According to r2SCAN meta-GGA, AlGaO2 [Imm2, #44] has a density of 4.091 g/cm³, a mean distance to the nearest neighbour of 1.915 Å, a mean distance from Ga to its 4 nearest neighbours of 2.046 Å and a mean distance from Al to its 4 nearest neighbours of 1.889 Å. According to r²SCAN+D3(BJ), Rb2TeO3 [P321] has a static permittivity of 6.5. According to HISS, AlPt2Ga [I4/mmm, #139] has a density of states within about 0.2 eV of the Fermi level of 0.269 states/eV per atom and a mean Fermi velocity of 12.43 10⁵ m/s. At the PET-MAD-S 1.6 (machine-learned potential) level, W3MoC4 [Cmm2, #35] shows a lowest optical phonon at the zone centre (negative if imaginary) of 162.4 cm⁻¹. According to HSE06 hybrid DFT, HfZrCGe [P-6m2, #187] has a theoretical band gap of 0.00 eV. According to DFT (PBEsol), Au3PS4 [I-42m, #121] (remark: without LO-TO splitting) has a top optical phonon of 421 cm-1. According to DFT (PBEsol), MgZrRu4 [F-43m, #216] has a lowest optical phonon at the zone centre (negative if imaginary) of 81.37 cm⁻¹. At the MACE-MPA-0+D3(BJ) (machine-learned potential) level, AuAlS2 [R-3m, #166] shows an elastic constant C44 of 15.31 GPa, a Poisson's ratio (Hill average) of 0.345, a longitudinal speed of sound in a polycrystal of 4.436 km/s, a transverse speed of sound in a polycrystal of 2.160 km/s and an elastic Debye temperature of 270.5 K. At the r2SCAN meta-GGA level, K2AcYSe4 [P2/m] shows an energy of formation of -2.06 eV/atom. At the DFT (PBEsol) level, chalcopyrite MgSiP2 [I-42d, #122] (uniaxial [100] strain of +2%) (remark: without LO-TO splitting) shows a top optical phonon of 481 cm-1. At the HSE06 hybrid DFT level, LaCo2Ge2 [I4/mmm, #139] shows a density of states within about 0.4 eV of the Fermi level of 0.290 states/eV per atom and a highest zone-centre vibration of the computed cell of 293.1 cm⁻¹. According to DFT (PBEsol), CsK2InCl6 [R3, #146] (+2% biaxial strain parallel to (0001)) has a lowest optical phonon at the zone centre (negative if imaginary) of 40.48 cm⁻¹, a mean electronic relative permittivity of 2.551, a long-wavelength refractive index (mean over directions) of 1.597 and a birefringence (extraordinary less ordinary index) of -0.010. At the rev-vdW-DF2 level, rhombohedral BN (uniaxial [11-20] strain of -2%) shows an energy relative to the unstrained cell of 9.705 meV/atom and a uniaxial stress, positive in tension of -17.55 GPa. At the TPSS level, Ta2NbIr [Fm-3m, #225] shows a volume of 16.7 Å³/atom. According to HSE06 hybrid DFT, Al7As2Sb5 [R3m, #160] (uniaxial [11-20] strain of +1%) has a lowest optical phonon at the zone centre (negative if imaginary) of 33.48 cm⁻¹. According to r2SCAN meta-GGA, rock-salt MgSe (at 6 GPa) has a volume of 18.9 Å³/atom.